Calculated properties

Within DFT (PBEsol), Zn3SnO [Pm-3m] is found to have a minimum optical phonon frequency ω$_{min}$ at the Γ point (imaginary modes negative) of -133.8 cm⁻¹. Within HSEsol+SOC, Cs$_{2}$GeP$_{2}$ [Ibam] is found to have a minimum optical phonon frequency ω$_{min}$ at the Γ point (imaginary modes negative) of 40.64 cm⁻¹. ZnGaAlS$_{2}$O$_{2}$ [C2] was studied in DFT (PBEsol), where its minimum optical phonon frequency ω$_{min}$ at the Γ point (imaginary modes negative) equals 106.0 cm⁻¹. Within PET-OMat-S (machine-learned potential), D019 WCo3 [P63/mmc] is found to have a minimum optical phonon frequency ω$_{min}$ at the Γ point (imaginary modes negative) of 109.1 cm⁻¹. Within Stillinger-Weber (force field), HgZn$_{2}$Te$_{3}$ (mercury zinc telluride) [Imm2] is found to have a minimum optical phonon frequency ω$_{min}$ at the Γ point (imaginary modes negative) of 54.12 cm⁻¹. intermetallic Nb$_{3}$Rh [Pm$\bar{3}$n] ((001) in-plane biaxial strain of +1.5%) was studied in HSE12+SOC, where its minimum optical phonon frequency ω$_{min}$ at the Γ point (imaginary modes negative) equals 105.6 cm⁻¹. Within r2SCAN meta-GGA, TaMn4Ru [F-43m] (+2% biaxial strain in the (111) plane, other dimensions held) is found to have a minimum optical phonon frequency ω$_{min}$ at the Γ point (imaginary modes negative) of 84.77 cm⁻¹. BaAg$_{2}$SnS$_{4}$ (barium silver tin sulfide) [I222] was studied in DFT (PBEsol), where its minimum optical phonon frequency ω$_{min}$ at the Γ point (imaginary modes negative) equals 42.56 cm⁻¹. intermetallic TaRhPtZn [I$\bar{4}$m2] was studied in PET-OMat-S (machine-learned potential), where its minimum optical phonon frequency ω$_{min}$ at the Γ point (imaginary modes negative) equals 121.2 cm⁻¹. Within r2SCAN meta-GGA, intermetallic NiPtAl$_{2}$ [P4/mmm] (+0.8% strain applied along the [001] axis) is found to have a minimum optical phonon frequency ω$_{min}$ at the Γ point (imaginary modes negative) of 105.1 cm⁻¹. intermetallic MnIn [P6/mmm] was studied in DFT (PBEsol), where its minimum optical phonon frequency ω$_{min}$ at the Γ point (imaginary modes negative) equals 33.03 cm⁻¹. intermetallic Li$_{2}$AuCu$_{3}$ [P4/mmm] was studied in HSE06 hybrid DFT, where its minimum optical phonon frequency ω$_{min}$ at the Γ point (imaginary modes negative) equals 82.38 cm⁻¹. Within HSE06 hybrid DFT, L12 Ni$_{3}$In (+2.4% strain applied along the [001] axis) is found to have a minimum optical phonon frequency ω$_{min}$ at the Γ point (imaginary modes negative) of 140.1 cm⁻¹. Within Stillinger-Weber (force field), Cd$_{3}$Zn$_{3}$SeTe$_{5}$ [P3m1] (pressurized to 0.5 GPa) is found to have a minimum optical phonon frequency ω$_{min}$ at the Γ point (imaginary modes negative) of 27.27 cm⁻¹. Within DFT (PBEsol), La2YAlO6 [R-3] is found to have a minimum optical phonon frequency ω$_{min}$ at the Γ point (imaginary modes negative) of 80.35 cm⁻¹, a mean high-frequency relative permittivity of 4.783, an isotropic average of the lattice thermal conductivity tensor at room temperature of 1.930 W/(m·K), a κ$_{L}$ (⊥ c, 300 K) of 2.042 W/(m·K), a c-axis κ$_{lat}$ at room temperature of 1.706 W/(m·K) and a κ$_{l}$,avg (300 K, no isotope scattering) of 1.930 W/(m·K). full-Heusler FeCo$_{2}$Ga ((001) in-plane biaxial strain of +2.4%) was studied in PET-OMat-S (machine-learned potential), where its minimum optical phonon frequency ω$_{min}$ at the Γ point (imaginary modes negative) equals 192.1 cm⁻¹.